Task: estimate the r²SCAN result for ZrRhGa [P-62m, #189].
Answer: calculated band gap 0.00 eV

Task: estimate the the bands' velocities (r2SCAN, with PBEsol's spin-orbit correction) result for Ta2BC [Cmcm, #63].
Answer: r2SCAN plasma energy including any spin-orbit correction 4.87 eV

Q: What does Boltzmann equation in r2SCAN give for Li2BaSiTe4 [I-42m, #121]?
A: The fraction of the phonon thermal conductivity carried by interband tunneling at 300 K (r2SCAN BTE) is 3.71 %, the anisotropy factor κ_lat(max)/κ_lat(min) at T = 300 K from the BTE with the r2SCAN meta-GGA is 1.31, the 300 K lattice thermal conductivity (LTC) in the lowest-κ direction from r2SCAN Boltzmann transport calculations is 1.62 W m⁻¹ K⁻¹, the mean phonon Γ/ω at 300 K (r2SCAN BTE) is 2.49 % and the κl,avg at T = 300 K (r²SCAN) is 1.95 W m⁻¹ K⁻¹.

Q: What does r2SCAN+U give for Li5VSi2O8 [P2_1, #4]?
A: The mean atomic volume is 10.3 Å^3/atom.